Calculated properties

[DFT (r2SCAN)] tetragonal ScPt3Ge (P4mm): net spin moment = 0.00 μB/atom
[DFT (r2SCAN)] orthorhombic Be2PI (Pna21): net spin moment = 0.00 μB/atom
[DFT-PBE] BaLu2Rh6 (P-3m1): net spin moment = 0.00 μB/atom
[DFT (r2SCAN)] rhombohedral CaAc3H11 (R3m): net spin moment = 0.00 μB/atom
[DFT (r2SCAN)] NaLi2 (P63/mmc): net spin moment = 0.00 μB/atom
[r²SCAN+rVV10] ThTlPb4 (P4/mmm): net spin moment = 0.00 μB/atom
[DFT (r2SCAN)] tetragonal TbCuSb2 (P4/nmm) (remark: 4f moments left out): net spin moment = 0.00 μB/atom
[DFT-PBE] CsCl-type YCd: net spin moment = 0.00 μB/atom